crystal, case, theory, remark, result
"hydrogen-terminated (100) surface of Si0.5Ge0.5 (2×1 reconstruction, one H per dimer atom)", "reaction Si-H* + ZnEt2 → Si-ZnEt* + C2H6 (ligand exchange on a hydrogen-ended surface), 1.22 nm² cell", RPBE//r2SCAN+rVV10, not checked against measurements; one random arrangement of the alloy, "activation energy with respect to the adsorbed reactant 1.18 eV; ETS relative to separated reactants 1.64 eV; barrier for the back reaction of the adsorbed products 2.22 eV; maximum uphill energy along the full pathway through desorption, from any state to any later one 1.64 eV"
"H-covered Si(001)-2×1, strained by +3.0% in its plane", "reaction GeH4(g) + H* → GeH3* + H2(g) (exchange with a surface group; the two bonds swap partners) at a surface Si atom, 2.51 nm² cell", HSE06-D3(BJ)//r2SCAN+rVV10, not checked against measurements; a lower path may exist, "activation energy with respect to the adsorbed reactant 2.50 eV; ETS relative to separated reactants 2.18 eV; barrier for the back reaction of the adsorbed products 2.58 eV; maximum uphill energy along the full pathway through desorption, from any state to any later one 2.50 eV"
amorphous Ta2O5 at 4.7 OH per nm² with surface O-MoO2Cl* formed via O-H* + MoO2Cl2 → O-MoO2Cl* + HCl, "reaction MoO2Cl* + H2 → MoHO2* + HCl, 1.27 nm² cell", HSE06-D3(BJ)//r2SCAN+rVV10, not checked against measurements; one patch of a glass that a learned potential made; the precursor's own reaction is doubtful; the reference surface relaxed to a lower form; the slab has a lower form, "energy barrier with respect to the adsorbed state 1.43 eV; ETS relative to the separated reactants 1.32 eV; reaction energy with the products still adsorbed, referenced to the separated reactants 0.95 eV; energy of the separated products relative to the separated reactants 1.36 eV; energy required to desorb the gaseous product 0.41 eV"
"hydroxylated α-Al2O3(0001), with 15.3 bridging OH per nm²", "reaction O-AlCl2* + H2O → O-AlCl(OH)* + HCl (co-reactant's ligand exchange; following O-H* + AlCl3 → O-AlCl2* + HCl; the grafted Al is bonded to one O and two OH of the surface), 1.37 nm² cell", ωB97M-V//r2SCAN+rVV10, r2SCAN+rVV10 missed its lab check on barriers; a lower path may exist; the products lie above the transition state; the saddle covers only part of the step, "activation energy with respect to the adsorbed reactant 0.39 eV; ETS relative to separated reactants -0.34 eV; maximum uphill energy along the full pathway through desorption, from any state to any later one 0.95 eV"
"Ru(0001), with a quarter layer of O in hcp hollows (2×2)", "reaction N2H4 → NHNH2* + H* (dissociative adsorption), 1.01 nm² cell", RPBE//r2SCAN+rVV10, r2SCAN+rVV10 missed its lab check on barriers, "activation energy with respect to the adsorbed reactant 0.61 eV; ETS relative to separated reactants -0.24 eV; Ea,rev 0.06 eV"
a-TiO2 slab with 4.1 surface OH per nm², "reaction O-H* + Hf(MeCp)2Me(OMe) → O-Hf(MeCp)2(OMe)* + CH4 (Hf(MeCp)2Me(OMe) = methoxo(methyl)bis(methylcyclopentadienyl)hafnium), 1.46 nm² cell", rev-vdW-DF2//r2SCAN+rVV10, r2SCAN+rVV10 missed its lab check on barriers; one patch of a glass that a learned potential made, energy barrier with respect to the adsorbed state 0.41 eV; ETS relative to the separated reactants -0.91 eV
pristine TiN(100), "reaction ZnEt2 → ZnEt* + Et* (ZnEt2 = diethylzinc), 1.16 nm² cell", optB88-vdW//r2SCAN+rVV10, r2SCAN+rVV10 missed its lab check on barriers, energy barrier with respect to the adsorbed state 1.20 eV; ETS relative to the separated reactants 0.16 eV
"Ge(100) (2×1) surface with two H per dimer, one on each dimer atom", "reaction Ge-H* + SiH3(NiPr2) → Ge-SiH3* + HNiPr2 (ligand exchange on a hydrogen-ended surface), 1.28 nm² cell", rev-vdW-DF2//r2SCAN+rVV10, not checked against measurements, "activation energy with respect to the adsorbed reactant 0.46 eV; ETS relative to separated reactants 0.04 eV; barrier for the back reaction of the adsorbed products 0.44 eV; maximum uphill energy along the full pathway through desorption, from any state to any later one 0.46 eV"